First-principles data

4H-SiC, N–Ti defect pair (N_C–Ti_Si), lowest formation energy configuration for each q | HSE06 (remark: not checked against measurements) | change in formation energy at a hydrostatic volume change of -1.5% (charge +1, Fermi level at the valence band top): 48 meV | change in formation energy at a hydrostatic volume change of +1.5% (charge +1, Fermi level at the valence band top): -46 meV | change in formation energy at -2% biaxial strain in the (001) plane (charge +1, Fermi level at the valence band top): 291 meV | change in formation energy at +2% biaxial strain in the (001) plane (charge +1, Fermi level at the valence band top): -142 meV | change in formation energy at -1% strain under uniaxial stress along [100] in the most favourable orientation (charge +1, Fermi level at the valence band top): 74 meV | change in formation energy at +1% strain under uniaxial stress along [100] in the most favourable orientation (charge +1, Fermi level at the valence band top): -28 meV
diamond-cubic Ge, Ga–vacancy defect pair (Ga_Ge–V_Ge), lowest formation energy configuration for each q | HSE06 | change in formation energy at a hydrostatic volume change of -1.5% (charge -2, Fermi level at the valence band top): -100 meV | change in formation energy at a hydrostatic volume change of +1.5% (charge -2, Fermi level at the valence band top): 75 meV | change in formation energy at +2% biaxial strain in the (001) plane in the most favourable orientation (charge -2, Fermi level at the valence band top): -347 meV | change in formation energy at -1% strain under uniaxial stress along [110] in the most favourable orientation (charge -2, Fermi level at the valence band top): -210 meV | change in formation energy at +1% strain under uniaxial stress along [110] in the most favourable orientation (charge -2, Fermi level at the valence band top): -120 meV
diamond cubic Si (Fd-3m), Pt on Si's site next to interstitial Li, in its lowest form at each charge | HSE06 (remark: the spin is unsure) | change in formation energy at a hydrostatic volume change of -1.5% (charge 0): 38 meV | change in formation energy at a hydrostatic volume change of +1.5% (charge 0): -38 meV | change in formation energy at -2% biaxial strain in the (001) plane in the most favourable orientation (charge 0): -114 meV | change in formation energy at +2% biaxial strain in the (001) plane in the most favourable orientation (charge 0): -280 meV | change in formation energy at -1% strain under uniaxial stress along [110] in the most favourable orientation (charge 0): -47 meV | change in formation energy at +1% strain under uniaxial stress along [110] in the most favourable orientation (charge 0): -106 meV
alpha-quartz SiO2 (P3_221), Ga–Mg defect pair (Ga_Si–Mg_Si), lowest formation energy configuration for each q | HSE06 (remark: the supercell may bias an open shell's anisotropy; not checked against measurements) | change in formation energy at a hydrostatic volume change of -1.5% (charge 0): 25 meV | change in formation energy at a hydrostatic volume change of +1.5% (charge 0): -19 meV | change in formation energy at -2% biaxial strain in the (001) plane (charge 0): 97 meV | change in formation energy at +2% biaxial strain in the (001) plane (charge 0): -74 meV | change in formation energy at -1% strain under uniaxial stress along [100] in the most favourable orientation (charge 0): -2 meV | change in formation energy at +1% strain under uniaxial stress along [100] in the most favourable orientation (charge 0): -37 meV
zinc-blende GaAs (F-43m), S–vacancy defect pair (S_As–V_Ga), lowest formation energy configuration for each q | HSE06 | change in formation energy at a hydrostatic volume change of -1.5% (charge -2, Fermi level at the valence band top): -124 meV | change in formation energy at a hydrostatic volume change of +1.5% (charge -2, Fermi level at the valence band top): 104 meV | change in formation energy at -2% biaxial strain in the (001) plane in the most favourable orientation (charge -2, Fermi level at the valence band top): -386 meV | change in formation energy at +2% biaxial strain in the (001) plane in the most favourable orientation (charge -2, Fermi level at the valence band top): -147 meV | change in formation energy at -1% strain under uniaxial stress along [110] in the most favourable orientation (charge -2, Fermi level at the valence band top): -175 meV | change in formation energy at +1% strain under uniaxial stress along [110] in the most favourable orientation (charge -2, Fermi level at the valence band top): -39 meV
HfO2 (Pca2_1), F–Mg defect pair (F_O–Mg_Hf), lowest formation energy configuration for each q | HSE06 (remark: not checked against measurements) | change in formation energy at a hydrostatic volume change of -1.5% (charge -3, Fermi level at the valence band top): 134 meV | change in formation energy at a hydrostatic volume change of +1.5% (charge -3, Fermi level at the valence band top): -140 meV | change in formation energy at -2% biaxial strain in the (001) plane (charge -3, Fermi level at the valence band top): -157 meV | change in formation energy at +2% biaxial strain in the (001) plane (charge -3, Fermi level at the valence band top): -95 meV | change in formation energy at -1% strain under uniaxial stress along [100] (charge -3, Fermi level at the valence band top): -49 meV | change in formation energy at +1% strain under uniaxial stress along [100] (charge -3, Fermi level at the valence band top): 28 meV
wurtzite GaN (P6_3mc), Zn–Be defect pair (Zn_Ga–Be_i), lowest formation energy configuration for each q | HSE06 (remark: not checked against measurements) | change in formation energy at a hydrostatic volume change of -1.5% (charge +1, Fermi level at the valence band top): 122 meV | change in formation energy at a hydrostatic volume change of +1.5% (charge +1, Fermi level at the valence band top): -120 meV | change in formation energy at -2% biaxial strain in the (001) plane (charge +1, Fermi level at the valence band top): 170 meV | change in formation energy at +2% biaxial strain in the (001) plane (charge +1, Fermi level at the valence band top): -42 meV | change in formation energy at -1% strain under uniaxial stress along [100] in the most favourable orientation (charge +1, Fermi level at the valence band top): 60 meV | change in formation energy at +1% strain under uniaxial stress along [100] in the most favourable orientation (charge +1, Fermi level at the valence band top): 4 meV
rutile SnO2 (P4_2/mnm), Bi incorporated on the Sn sublattice, lowest formation energy configuration for each q | HSE06 (remark: the supercell may bias an open shell's anisotropy; not checked against measurements) | change in formation energy at a hydrostatic volume change of -1.5% (charge 0): 176 meV | change in formation energy at a hydrostatic volume change of +1.5% (charge 0): -170 meV | change in formation energy at -2% biaxial strain in the (001) plane (charge 0): 236 meV | change in formation energy at +2% biaxial strain in the (001) plane (charge 0): -209 meV | change in formation energy at -1% strain under uniaxial stress along [100] (charge 0): 22 meV | change in formation energy at +1% strain under uniaxial stress along [100] (charge 0): -24 meV